Calculated properties

Compound & Case & Functional & Remark & Initial-state contribution to the defect-induced Ge 2p binding-energy shift of an atom 3.6 Å from the defect's center [eV] & Initial-state contribution to the defect-induced Ge 2p binding-energy shift of an atom 3.8 Å from the defect's center [eV] & Mean initial-state Si 2p core-electron binding energy shift (ΔCEBE) induced by the defect on 4 atoms lying 3.9 Å from its centre [eV] & Initial-state contribution to the defect-induced Ge 2p binding-energy shift of an atom 3.9 Å from the defect's center [eV] & Initial-state contribution to the defect-induced Si 2p binding-energy shift of an atom 4.0 Å from the defect's center [eV] & Initial-state contribution to the defect-induced Ge 2p binding-energy shift of an atom 4.0 Å from the defect's center [eV] \\
\hline
Si0.5Ge0.5 biaxially strained to match the underlying Si(001) substrate & Ge vacancy (charge 0; 4.9 Å into the Si0.5Ge0.5 from the interface; nearest its centre are Ge at 2.0 Å, Si at 2.0 Å and Ge at 2.1 Å) in a stack & PBEsol on HSE06 geometries & atoms' shifts narrowly missed their lab check; one small model of the interface & 0.10 & -0.04 & -0.08 & -0.07 & -0.09 & -0.08 \\